DFT results

PET-OMAD-S+D3(BJ) (machine-learned potential) run on Zn₂NCl [P3m1, trigonal], 2D sheet, 4-layer slab finished: energy of cleavage = 0.50 J/m^2
r²SCAN run on Si₃CGe₂ [P3m1, trigonal], C_Ge× defect (site 1 of 2), supercell size: 24 atoms, reference: pure elements (remark: doubtful: it includes the strain energy of another functional's geometry) finished: defect formation energy = 0.17 eV
r²SCAN run on Hf₂Zr₂TiN₅ (hafnium zirconium titanium nitride) [C2/m, monoclinic] finished: length of lattice vector a = 10.56 Å, b-axis length = 3.186 Å, lattice parameter c = 7.800 Å
PBE+D3(BJ) run on NbSSe [P3̄m1, trigonal] finished: cell volume per atom = 19.9 Å^3/atom
r²SCAN run on indium antimonide (110), slab thickness = 13.8 Å (remark: doubtful: it includes the strain energy of another functional's geometry) finished: E_surf = 0.45 J/m^2
rev-vdW-DF2 run on niobium diphosphide (100) [C2/m, monoclinic], slab thickness = 15.4 Å finished: E_surf = 2.47 J/m^2
GGA-PBE run on ordered Sc₀.₇₅Al₀.₂₅N [C2/m, monoclinic], Sc_Al× defect, supercell size: 32 atoms, reference: pure elements (remark: doubtful: it includes the strain energy of another functional's geometry) finished: defect formation energy = -1.66 eV
GGA-PBEsol run on WMoB2 [I-4m2] finished: bulk modulus B = 344 GPa
GGA-PBE run on yttrium orthoaluminate [R3̄c, rhombohedral] finished: theoretical energy gap = 5.07 eV
GGA-PBEsol run on Si2C [Fd-3m], (001) surface, 10.1 Å film finished: electronic density of states near the Fermi level (within about 0.2 eV) = 0.361 states/eV per atom
GGA-PBE run on Si2CGe [R3m], (11-20) surface, 3.4 Å film finished: electron affinity = 4.17 eV
r²SCAN run on Cu₄InGa₃O₈ (copper indium gallium oxide) [P2/m, monoclinic], Pd_Cu defect (site 2 of 2), x_Pd = 12.5% finished: total magnetic moment per cell = 1 Bohr magnetons, max. atomic spin moment ms = 0.339 Bohr magnetons
GGA-PBE run on AgCu2Sn [P21/m] finished: electronic density of states near the Fermi level (within about 0.2 eV) = 0.281 states/eV per atom
GGA-PBEsol run on hexagonal La2O3 [P-3m1], N substituting for O (4-fold site), 1 in 18 finished: theoretical width of the largest electronic gap close to EF = 3.056 eV, theoretical HOMO-LUMO gap = 0.000 eV [expt.: undoped La2O3 (P-3m1): band gap = 5.5 eV]
r2SCAN+D3(BJ) run on Pt₂SnS₂Se₄ [C2, monoclinic], 2D sheet, 1 layer thick finished: average nearest-neighbor distance ⟨dNN⟩ = 2.465 Å, distance between the outermost atomic planes = 2.890 Å, length of lattice vector a = 6.345 Å, b-axis length = 11.01 Å
GGA-PBE run on NiTeSe (112̄0) [P3m1, trigonal], slab thickness = 3.7 Å finished: electron affinity = 4.25 eV
GGA-PBE run on ordered Sn₀.₅Si₀.₅O₂ [I4̄, tetragonal] finished: theoretical width of the largest electronic gap close to EF = 3.312 eV, theoretical HOMO-LUMO gap = 3.312 eV
PBE+D3(BJ) run on hcp zinc (0001) [P6₃/mmc, hexagonal], slab thickness = 12.3 Å finished: E_surf = 0.78 J/m^2 [expt.: surface energy = 0.575 J/m² (hcp, single crystal, (0001) face, cleavage)]
optB88-vdW run on ZrO2 [Pca21], neutral O interstitial, 24-atom cell finished: theoretical width of the largest electronic gap close to EF = 3.497 eV, theoretical HOMO-LUMO gap = 3.497 eV [expt.: undoped ZrO2 (phase not stated): band gap = 5.6 eV (nominal reported gap)]
GGA-PBE run on ordered Hf₀.₇₅Ti₀.₂₅O₂ [I4̄2m, tetragonal] finished: low-frequency dielectric constant = 45.3
GGA-PBE run on MoWTe₂S₂, 2D sheet finished: E_form = -0.50 eV atom⁻¹
PBE+D3(BJ) run on CdSn₅O₆ (cadmium tin oxide) [Pm, monoclinic] finished: avg. interlayer spacing = 4.683 Å
GGA-PBE run on AgAl₃ intermetallic [P2/c, monoclinic] finished: cell volume per atom = 16.9 Å^3/atom
rev-vdW-DF2 run on W4SeTe7 [P3m1], Fe substituting for W (site 2 of 4), 1 in 12 finished: theoretical HOMO-LUMO gap = 0.000 eV